First-principles data

heterogeneous reaction TiI4(gas) + 2 SiCl4(gas) + 6 H2(gas) → TiSi2(solid) + 8 HCl(gas) + 4 HI(gas) / r2SCAN+rVV10//rev-vdW-DF2 (remark: this method missed its lab check, putting depositions too far uphill) / electronic energy change of the reaction, ΔE 9.38 eV / Gibbs free energy of reaction at 200 °C and 1 bar partial pressure of each gas 6.98 eV / Gibbs free energy of reaction at 300 °C and 1 bar partial pressure of each gas 6.51 eV / Gibbs free energy of reaction at 400 °C and 1 bar partial pressure of each gas 6.03 eV
reaction 2 NiCp(NO)(g) + 3 Al(CH3)3(g) + 21/2 H2(g) → Ni2Al3(s) + 2 CpH(g) + 9 CH4(g) + 2 NH3(g) + 2 H2O(g) / optB88-vdW//rev-vdW-DF2 (remark: this method missed its lab check, putting depositions too far uphill) / electronic energy change of the reaction, ΔE -15.01 eV / Gibbs free energy of reaction at 200 °C and 1 bar partial pressure of each gas -12.41 eV / Gibbs free energy of reaction at 300 °C and 1 bar partial pressure of each gas -12.24 eV / Gibbs free energy of reaction at 400 °C and 1 bar partial pressure of each gas -12.03 eV
reaction 3 Al(CH3CH(CH2)CH3)3(g) + Cu(acac)2(g) → CuAl(s) + 2 Al(CH3CH(CH2)CH3)2(acac)(g) + 5 CH3C(CH2)CH3(g) + 5/2 H2(g), acac: acetylacetonate / r2SCAN+rVV10//rev-vdW-DF2 (remark: this method missed its lab check, putting depositions too far uphill) / electronic energy change of the reaction, ΔE -1.81 eV / Gibbs free energy of reaction at 200 °C and 1 bar partial pressure of each gas -6.13 eV / Gibbs free energy of reaction at 300 °C and 1 bar partial pressure of each gas -6.89 eV / Gibbs free energy of reaction at 400 °C and 1 bar partial pressure of each gas -7.65 eV
the reaction Pt(acac)2(g) + 16 N2O(g) → Pt(s) + 10 CO2(g) + 7 H2(g) + 16 N2(g), acac: acetylacetonate / RPBE//rev-vdW-DF2 (remark: this method missed its lab check, putting depositions too far uphill) / electronic energy change of the reaction, ΔE -37.66 eV / Gibbs free energy of reaction at 200 °C and 1 bar partial pressure of each gas -50.23 eV / Gibbs free energy of reaction at 300 °C and 1 bar partial pressure of each gas -52.41 eV / Gibbs free energy of reaction at 400 °C and 1 bar partial pressure of each gas -54.64 eV
reaction MoOCl4(g) + 4/7 (CH3)2NNH2(g) → Mo(s) + 4/7 HCN(g) + 4/7 CO(g) + 2/7 N2(g) + 3/14 O2(g) + 4 HCl(g) / r2SCAN+rVV10//rev-vdW-DF2 (remark: this method missed its lab check, putting depositions too far uphill) / electronic energy change of the reaction, ΔE 3.98 eV / Gibbs free energy of reaction at 200 °C and 1 bar partial pressure of each gas 0.75 eV / Gibbs free energy of reaction at 300 °C and 1 bar partial pressure of each gas 0.18 eV / Gibbs free energy of reaction at 400 °C and 1 bar partial pressure of each gas -0.40 eV
reaction CoCp(CO)2(g) + 1/2 CH3OH(g) → Co(s) + CpH(g) + 1/2 HCHO(g) + 2 CO(g) / rev-vdW-DF2 (remark: this method missed its lab check, putting depositions too far uphill) / electronic energy change of the reaction, ΔE 2.33 eV / Gibbs free energy of reaction at 200 °C and 1 bar partial pressure of each gas 0.75 eV / Gibbs free energy of reaction at 300 °C and 1 bar partial pressure of each gas 0.46 eV / Gibbs free energy of reaction at 400 °C and 1 bar partial pressure of each gas 0.17 eV
reaction Ni(dmap)2(g) + 3 SiH2Cl2(g) → NiSi(s) + Hdmap(g) + CH3N(CH3)CH2C(CH3)O(g) + 2 SiHCl3(g) + 2 H2(g), Hdmap: 1-dimethylamino-2-propanol, dmap: 1-dimethylamino-2-propoxide / optB88-vdW//rev-vdW-DF2 (remark: this method missed its lab check, putting depositions too far uphill) / electronic energy change of the reaction, ΔE -0.82 eV / Gibbs free energy of reaction at 200 °C and 1 bar partial pressure of each gas -2.49 eV / Gibbs free energy of reaction at 300 °C and 1 bar partial pressure of each gas -2.81 eV / Gibbs free energy of reaction at 400 °C and 1 bar partial pressure of each gas -3.12 eV
reaction TaI5(g) + (CH3)2NNH2(g) → TaN(s) + HCN(g) + 2 H2(g) + 5/2 I2(g) + CH3(g) / optB88-vdW//rev-vdW-DF2 (remark: this method missed its lab check, putting depositions too far uphill) / electronic energy change of the reaction, ΔE 3.83 eV / Gibbs free energy of reaction at 200 °C and 1 bar partial pressure of each gas 0.28 eV / Gibbs free energy of reaction at 300 °C and 1 bar partial pressure of each gas -0.32 eV / Gibbs free energy of reaction at 400 °C and 1 bar partial pressure of each gas -0.91 eV
reaction NiCp2(g) + 1/3 (CH3)2NNH2(g) → Ni(s) + 2 CpH(g) + 2/3 HCN(g) / RPBE//rev-vdW-DF2 (remark: this method missed its lab check, putting depositions too far uphill) / electronic energy change of the reaction, ΔE -0.12 eV / Gibbs free energy of reaction at 200 °C and 1 bar partial pressure of each gas -1.24 eV / Gibbs free energy of reaction at 300 °C and 1 bar partial pressure of each gas -1.44 eV / Gibbs free energy of reaction at 400 °C and 1 bar partial pressure of each gas -1.65 eV
reaction Zr(CH3O)(MeCp)2(CH3)(g) + 3 Al(CH3)3(g) → ZrAl3(s) + 11/3 cyclo[C(CH2)CHCHCHCH](g) + CO(g) + 25/2 H2(g) / optB88-vdW//rev-vdW-DF2 (remark: this method missed its lab check, putting depositions too far uphill) / electronic energy change of the reaction, ΔE 12.75 eV / Gibbs free energy of reaction at 200 °C and 1 bar partial pressure of each gas 3.72 eV / Gibbs free energy of reaction at 300 °C and 1 bar partial pressure of each gas 2.31 eV / Gibbs free energy of reaction at 400 °C and 1 bar partial pressure of each gas 0.88 eV
reaction 2 WOCl4(g) → W(s) + WO2Cl2(g) + 3 Cl2(g) / optB88-vdW//rev-vdW-DF2 (remark: this method missed its lab check, putting depositions too far uphill) / electronic energy change of the reaction, ΔE 7.30 eV / Gibbs free energy of reaction at 200 °C and 1 bar partial pressure of each gas 5.92 eV / Gibbs free energy of reaction at 300 °C and 1 bar partial pressure of each gas 5.66 eV / Gibbs free energy of reaction at 400 °C and 1 bar partial pressure of each gas 5.39 eV
reaction Cu(hfac)2(g) + 7 N2O(g) → Cu(s) + 5/2 CF4(g) + 7/2 CO2(g) + 4 CO(g) + 7 N2(g) + 2 HF(g), hfac: hexafluoroacetylacetonate / optB88-vdW//rev-vdW-DF2 (remark: this method missed its lab check, putting depositions too far uphill) / electronic energy change of the reaction, ΔE -15.95 eV / Gibbs free energy of reaction at 200 °C and 1 bar partial pressure of each gas -24.80 eV / Gibbs free energy of reaction at 300 °C and 1 bar partial pressure of each gas -26.47 eV / Gibbs free energy of reaction at 400 °C and 1 bar partial pressure of each gas -28.15 eV